Calculated properties

monoclinic Ge3Si3N8 in Pm, under uniaxial strain of +1% in the [001] direction / DFT (PBEsol) / unit-cell parameter a: 7.848 Å / b lattice parameter: 3.003 Å / unit cell dimension c: 7.937 Å / crystal density: 4.244 g/cc / mean distance to the closest neighbouring atom: 1.771 Å / shortest Ge nearest-neighbour distance: 1.821 Å
orthorhombic iodine(III) fluoride (IF3) in Cmc2_1 / GW (G0W0 from PBE) / calculated smallest direct gap: 4.878 eV
rhombohedral SiSn in R-3m, +2% biaxial strain in (11-20), no Poisson relaxation / DFT (PBE) / lowest q = 0 optical phonon frequency ν_opt (minus sign if imaginary): 55.43 1/cm
hexagonal W2SSe3 in P-6m2 / LAK (remark: doubtful: it includes the strain energy of another functional's geometry) / enthalpy of formation: -0.56 eV per atom
monoclinic NiPdPt2Fe2 in Cm, +3.6% axial strain along [100] at fixed cross-section / DFT-LDA / net spin moment: 1.21 μ_B/atom
ZnSnBi2 in R3m / DFT (PBE) / enthalpy of formation: 0.07 eV per atom
orthorhombic Mo2SSe3 in Pmn2_1, biaxially strained by -0.8% in the (001) plane / optB88-vdW (remark: doubtful) / conduction-band effective mass: 0.57 m_e
RbSr3AsSe2 in P4/mmm, -1% biaxial strain in the (001) plane / AM05 / density of states within about 0.2 eV of the Fermi energy: 0.237 states/eV per atom / strain-induced change in total energy: 1.735 meV per atom / average of the two in-plane principal stresses (tension taken as positive): -0.728 GPa
lanthanum dititanate pyrochlore, under uniaxial strain of +3% in the [110] direction / PET-OMAD-S (machine-learned potential) / strain-induced change in total energy: 5.198 meV per atom / σ_uniaxial (tensile > 0): 4.024 GPa
Nb2CSi in R-3m, at 15 GPa / r2SCAN meta-GGA / V/N: 13.3 Å3/atom
tetragonal K2ClBr in P4/mmm, under 3 GPa pressure / RPBE / conduction-band effective mass: 0.44 m_e
Fe2Mn in I4/mmm, -4.5% uniaxial strain along [110], other dimensions held / LAK (remark: doubtful: it relaxed to a cell whose proportions differ from the given one's by over 8%) / net spin moment: 3.10 μ_B/atom
monoclinic Ag2KCs3Sb2 in Pm, biaxially strained by -1.5% in the (001) plane / DFT (PBE) / V/N: 41.5 Å3/atom
Ge5Si in Imm2, -0.75% biaxial strain in the (001) plane / Tersoff (force field) (remark: without LO-TO splitting) / ω_max(Γ): 430 1/cm
monoclinic Ti3ZrSi3Ge in Pm / r2SCAN meta-GGA / V/N: 15.8 Å3/atom
tetragonal PbSi4C5 in I-4m2 / GFN1-xTB (tight binding) / G_VRH: 115.9 GPa / modulus of elasticity (Hill average): 286.9 GPa / second-order elastic constant C11: 375.9 GPa / second-order elastic constant C12: 51.55 GPa / second-order elastic constant C13: 126.3 GPa
Ba2PCl in R-3m, +1.5% biaxial strain in the (10-10) plane / AM05 / calculated smallest direct gap: 1.489 eV
hexagonal Mo3WS8 in P-6m2 / rVV10 / V/N: 18.5 Å3/atom
Bi2Te2Se, 2D form, -1% in-plane biaxial strain / r2SCAN+D3(BJ) / calculated VBM–CBM gap: 1.24 eV
monoclinic V3ScMgO8 in Cc / PBE+U / unit-cell parameter a: 5.955 Å / b lattice parameter: 10.41 Å / unit cell dimension c: 9.607 Å / ∠(a, c) of the conventional cell: 90.50 degrees
trigonal Al3PAsSb in P3m1, under 8 GPa pressure / r2SCAN meta-GGA / conduction-band effective mass: 0.32 m_e
trigonal NiPdCo in P3m1, biaxially strained by -2% in the (11-20) plane / SevenNet-0 (machine-learned potential) / V/N: 12.4 Å3/atom
monoclinic SnSi5C6 in C2, under 20 GPa pressure / GLLB-SC / conduction-band effective mass: 0.30 m_e
cubic Ni3CoSi8 in Pm-3m, biaxially strained by -0.5% in the (001) plane / r2SCAN meta-GGA / strain-induced change in total energy: 0.388 meV per atom / average of the two in-plane principal stresses (tension taken as positive): -0.974 GPa